| Compound | Space group | Case | Method | Result | experiment |
|---|---|---|---|---|---|
| K4P2Zn | #20 | - | r²SCAN | lattice constant a 5.695 Å; lattice constant b 9.763 Å; lattice constant c 15.80 Å; density 2.145 g/cm³; mean distance to the nearest neighbour 2.846 Å; shortest distance from Zn to its first shell of neighbours 2.189 Å | - |
| IKMgNiO6 | #149 | - | r²SCAN | lattice constant a 5.184 Å; lattice constant c 6.460 Å; density 3.811 g/cm³; mean distance to the nearest neighbour 2.024 Å; shortest distance from O to its first shell of neighbours 1.893 Å; longest distance from O to its first shell of neighbours 2.077 Å | - |
| CuMgO2 | #187 | -1% biaxial strain in the (0001) plane | r²SCAN | lattice constant a 3.470 Å; lattice constant c 4.101 Å; density 4.653 g/cm³; strain normal to the (0001) plane 0.782 % | - |
| S2SeZn3 | #156 | at 6 GPa | GGA-PBEsol | lattice constant a 3.766 Å; lattice constant c 9.234 Å; density 4.968 g/cm³; mean distance to the nearest neighbour 2.285 Å; shortest distance from S to its first shell of neighbours 2.260 Å; longest distance from S to its first shell of neighbours 2.287 Å | - |
| HfTiSi4 | Amm2 | +1.2% uniaxial strain along [100] | GGA-PBEsol | lattice constant a 3.642 Å; lattice constant b 3.570 Å; lattice constant c 13.85 Å; density 6.249 g/cm³; mean distance to the nearest neighbour 2.531 Å; shortest distance from Si to its first shell of neighbours 2.412 Å | - |
| Ge3Si5C4 | P3m1 | - | GGA-PBE | lattice constant a 3.446 Å; lattice constant c 17.45 Å; density 3.759 g/cm³; mean distance to the nearest neighbour 2.010 Å; shortest distance from Si to its first shell of neighbours 1.882 Å; longest distance from Si to its first shell of neighbours 2.369 Å | - |
| Ni2Pd3PtSi3 | #38 | -1% uniaxial strain along [001] | GGA-PBEsol | lattice constant a 3.545 Å; lattice constant b 10.59 Å; lattice constant c 6.210 Å; density 10.20 g/cm³; mean distance to the nearest neighbour 2.356 Å; shortest distance from Pt to its first shell of neighbours 2.372 Å | - |
| ordered Sn1.5Ge0.5SiN4 | #6 | +1% biaxial strain in the (001) plane | GGA-PBE | lattice constant a 8.417 Å; lattice constant b 3.239 Å; lattice constant c 8.383 Å; density 4.992 g/cm³; mean distance to the nearest neighbour 1.856 Å; shortest distance from Si to its first shell of neighbours 1.745 Å | - |
| ZrSi2O6 | C222 | -2.4% biaxial strain in the (001) plane | GGA-PBEsol | lattice constant a 5.062 Å; lattice constant b 9.671 Å; lattice constant c 6.189 Å; density 2.668 g/cm³; mean distance to the nearest neighbour 1.654 Å; shortest distance from O to its first shell of neighbours 1.613 Å | - |
| CHfSiTi | #160 | +4.5% biaxial strain in the (0001) plane | r²SCAN | lattice constant a 3.326 Å; lattice constant c 18.75 Å; density 7.388 g/cm³; mean distance to the nearest neighbour 2.355 Å; shortest distance from Ti to its first shell of neighbours 2.234 Å; longest distance from Ti to its first shell of neighbours 2.234 Å | - |
| GeO8Si2W | #6 | - | GGA-PBE | lattice constant a 4.470 Å; lattice constant b 2.753 Å; lattice constant c 9.042 Å; density 6.578 g/cm³; mean distance to the nearest neighbour 1.834 Å; β of the conventional cell 91.39 ° | - |
| MnFeNi2 | Cmmm | +1.2% biaxial strain in the (100) plane | GGA-PBEsol | lattice constant a 4.909 Å; lattice constant b 7.170 Å; lattice constant c 2.501 Å; density 8.609 g/cm³; mean distance to the nearest neighbour 2.454 Å; shortest distance from Mn to its first shell of neighbours 2.454 Å | - |
| ordered SnZr0.5Ti0.5O3 | #25 | +1% uniaxial strain along [001] | GGA-PBE | lattice constant a 3.946 Å; lattice constant b 7.825 Å; lattice constant c 4.707 Å; density 5.398 g/cm³; mean distance to the nearest neighbour 2.003 Å; shortest distance from Ti to its first shell of neighbours 1.716 Å | - |
| AuRuC2O6 | R-3 | - | LDA | lattice constant a 4.766 Å; lattice constant c 15.76 Å; density 6.721 g/cm³; mean distance to the nearest neighbour 1.471 Å | - |
| BaInMn4O7 | #36 | - | PBE+U | lattice constant a 6.412 Å; lattice constant b 11.26 Å; lattice constant c 10.48 Å | - |
| ordered Si0.5Ge2.5P4 | #6 | at 3 GPa | r²SCAN | lattice constant a 9.663 Å; lattice constant b 3.703 Å; lattice constant c 9.716 Å; density 3.487 g/cm³; mean distance to the nearest neighbour 2.273 Å; shortest distance from Ge to its first shell of neighbours 2.271 Å | - |
| InGa4AlN6 | Cm | -2% biaxial strain in the (010) plane | GGA-PBEsol | lattice constant a 11.66 Å; lattice constant b 3.269 Å; lattice constant c 7.534 Å; density 6.050 g/cm³; mean distance to the nearest neighbour 1.924 Å; shortest distance from Ga to its first shell of neighbours 1.902 Å | - |
| GeSc2Se2Te2 | #44 | -1% uniaxial strain along [010] | GGA-PBEsol | lattice constant a 5.601 Å; lattice constant b 5.633 Å; lattice constant c 11.14 Å; density 5.442 g/cm³; mean distance to the nearest neighbour 2.690 Å; shortest distance from Sc to its first shell of neighbours 2.609 Å | - |
| rock-salt ClK | #225 | - | GGA-PBEsol | lattice constant a 6.262 Å; density 2.017 g/cm³; mean distance to the nearest neighbour 3.131 Å | a = 6.28 Å (298 K, x-ray diffraction), density = 1.99 g/cm³ (sylvite, specific gravity) |
| Sr2RuNbO6 | P4/mmm | -1.5% biaxial strain in the (001) plane | GGA-PBE | lattice constant a 3.972 Å; lattice constant c 8.034 Å; density 6.096 g/cm³; mean distance to the nearest neighbour 2.123 Å; shortest distance from Ru to its first shell of neighbours 1.986 Å; longest distance from Ru to its first shell of neighbours 2.046 Å | - |
| Co4Fe3Pt | #65 | +2.4% uniaxial strain along [001] | GGA-PBEsol | lattice constant a 5.899 Å; lattice constant b 7.949 Å; lattice constant c 3.981 Å; density 10.65 g/cm³; mean distance to the nearest neighbour 2.440 Å; shortest distance from Pt to its first shell of neighbours 2.475 Å | - |
| Ga2InN6Sc3 | #8 | - | GGA-PBEsol | lattice constant a 16.12 Å; lattice constant b 3.150 Å; lattice constant c 5.418 Å; density 6.065 g/cm³; mean distance to the nearest neighbour 2.171 Å; β of the conventional cell 109.6 ° | - |
| ordered Ga0.5Al0.5N | #156 | - | GGA-PBE | lattice constant a 3.172 Å; lattice constant c 15.42 Å; density 4.624 g/cm³; mean distance to the nearest neighbour 1.924 Å; shortest distance from N to its first shell of neighbours 1.908 Å; longest distance from N to its first shell of neighbours 1.986 Å | - |
| SnGe | P63mc | - | GGA-PBE | lattice constant a 4.381 Å; lattice constant c 7.202 Å; density 5.309 g/cm³; mean distance to the nearest neighbour 2.685 Å | - |